| Formula | Space group | Method | ρ(300 K) [micro-ohm cm] |
|---|---|---|---|
| V-Ru compound V₃Ru | No. 71 | DFT-PBEsol | 9.0 |